Computed values

Q: What does r²SCAN give for the (001) surface of Au5Cu6Zn (Immm) (17.7 Å film) (remark: doubtful)?
A: The D(E) averaged from about 0.2 eV below to about 0.2 eV above EF is 0.304 states/eV per atom.

Task: estimate the SevenNet-l3i5 (machine-learned potential) result for VPd2Zn (P4/mmm).
Answer: compression modulus 122 GPa

Task: estimate the WC result for CsZnCd3PAs2 (Fmmm) (remark: doubtful: it includes the strain energy of another functional's geometry).
Answer: excess enthalpy over a mechanical mixture of P4/mmm CsZn4PAs2 and P4/mmm CsCd4PAs2 18.40 meV/atom

Task: estimate the MGGAC result for a Ce-on-Ti substitution (6-fold site) in ε-titanium monoxide (5.56% Ce doping) (remark: doubtful: the average over energy may be far from the value at the Fermi level itself, and can even change the other way).
Answer: D(E) averaged from about 0.4 eV below to about 0.4 eV above EF 0.253 states/eV per atom

Task: estimate the MGGAC result for the (110) surface of Ta4Mn (I4/m) (5.1 Å film).
Answer: work function φ 4.4 eV

Task: estimate the HISS result for a Ni-on-Pt substitution in PtAg3 (P-6m2) (site fraction 1/9).
Answer: D(E) averaged from about 0.4 eV below to about 0.4 eV above EF 0.276 states/eV per atom

Task: estimate the LDA result for the (100) surface of Ti3Sn (I4/mmm) (4.0 Å film) (remark: doubtful: it includes the strain energy of another functional's geometry).
Answer: E_surf 1.9 J m-2

Q: What does r²SCAN give for beta′-molybdenum(VI) oxide?
A: The E_f is -2.1 eV atom⁻¹.
Experiment gives MoO3 (Pnma) a formation enthalpy of -180 kcal/mol.

Q: What does PBEsol give for the neutral O vacancy (5-fold site) in LaCuO3 (Imma) (40 atoms per supercell, pure elements as reference)?
A: The formation energy is 1.3 eV.

Q: What does HSE06 give for a Li-on-Ti substitution in osbornite (titanium nitride) (site fraction 1/16)?
A: The D(E) averaged from about 0.4 eV below to about 0.4 eV above EF is 0.315 states/eV per atom.

Task: estimate the r²SCAN result for silicon monosulfide (Cmc2_1).
Answer: calculated E_gap 0.2 eV

Task: estimate the PET-OMat-S (machine-learned potential) result for V8Pd (I4/mmm).
Answer: Hill-averaged shear modulus GH 49.58 GPa, E_Hill 136.1 GPa, elastic constant C11 265.6 GPa, elastic constant C12 124.5 GPa, elastic constant C13 139.6 GPa and elastic constant C33 254.4 GPa